Simulation summary

[DFT-HSE06] N on O's site in amorphous In-Ga-Zn oxide (In:Ga:Zn = 2:1:2), at an O site originally bonded to Zn at 1.96 Å, In at 2.10 Å, In at 2.18 Å, In at 2.33 Å (remark: a learned potential made the glass; not checked against measurements, and a related check on crystals missed; a single hole may be bound too weakly; one site in one model; may include the glass's own relaxation; includes a lasting rearrangement of the glass): effective correlation energy U = -0.43 eV
[DFT-HSE06] sinoite (Si2N2O), point defect Al_{Si}, total magnetization (μB): 2 for q = +1, 1 for q = 0 (remark: from an extrapolated curve; such values missed their lab check): relaxation energy (charge +1, from the geometry of charge 0) = 0.75 eV, Huang Rhys factor (charge +1, from the geometry of charge 0) = 11
[transition-state theory on rev-vdW-DF2//r2SCAN+rVV10] clean α-Al2O3(0001) surface, etch step CF4(g) → CF2 (on 1 O) + 2 F (each on 1 Al) (CF4 breaking its C-F bond), A = 1.37 nm² per surface cell (remark: not checked against measurements): log10 of the rate of crossing the barrier in s⁻¹ (from the gas at 1 Torr, per free site, 25 °C) = -20.9, log10 of the rate of crossing the barrier in s⁻¹ (from the gas at 1 Torr, per free site, 250 °C) = -11.0, log10 of the rate of crossing the barrier in s⁻¹ (from the gas at 1 Torr, per free site, 600 °C) = -5.6, log10 of the rate constant of crossing the barrier in s⁻¹ (from the adsorbed state, 25 °C) = -14.7, log10 of the rate constant of crossing the barrier in s⁻¹ (from the adsorbed state, 250 °C) = -3.1, log10 of the rate constant of crossing the barrier in s⁻¹ (from the adsorbed state, 600 °C) = 3.1
[r2SCAN + T-matrix and Boltzmann transport] β-Ga2O3, point defect As_{O}, three-coordinate oxygen site (two Ga_tet neighbors), defect charge +1, electron–phonon scattering not included, 1 × 10²⁰ defects per cm³ (remark: this method missed its lab check on dopants that give free carriers): mean phonon-defect scattering rate from the mass change alone (1.5 THz) = 0.32 ns⁻¹, mean phonon-defect scattering rate from the mass change alone (2 THz) = 1.4 ns⁻¹, mean phonon-defect scattering rate from the mass change alone (3 THz) = 14 ns⁻¹, mean phonon-defect scattering rate from the mass change alone (4 THz) = 20 ns⁻¹, mean phonon-defect scattering rate from the mass change alone (6 THz) = 14 ns⁻¹
[rev-vdW-DF2 + harmonic transition-state theory] outward diffusion of O at the Si-terminated C54-TiSi2(111) surface, axes a < b < c, 1.5 O atoms/nm², from its most stable site up to 2.15 Å deep to that on the surface (remark: not checked against measurements; the clean surface is partly reconstructed): log10 of the rate constant in s⁻¹ (200 °C) = 12.1, log10 of the rate constant in s⁻¹ (300 °C) = 12.3, log10 of the rate constant in s⁻¹ (400 °C) = 12.4
[r2SCAN+rVV10] H_fcc/Ru(0001) at θ_H = 1, O atom (bonded to O, and to Ru of the surface) of intact adsorbed O2, adsorbed at a surface density of 0.99 × 10¹⁴ per cm² (remark: at best metastable, as a reacted form is lower; a bond of the surface opens): bond length O-O = 1.40 Å, bond length O-Ru (to the surface) = 2.02 Å, height above the adsorbate-free surface's top heavy atom = 1.9 Å
[DFT-PBEsol] Lu,Ta co-doped antipolar orthorhombic Pbca HfO2 with 6.25% Lu and 6.25% Ta on the cation sites, fully relaxed Hf28Lu2Ta2O64 supercell, one special quasi-random structure (remark: not checked against measurements): shortest edge of the pseudocubic cell = 4.995 Å, middle edge of the pseudocubic cell = 5.051 Å, longest edge of the pseudocubic cell = 5.219 Å
[RPBE] Au5/Mo(110), non-reacted adsorption configuration (remark: the same calculation in r2SCAN+rVV10 missed its lab check): energy of the heaped or upright form less the flat-lying form = 0.84 eV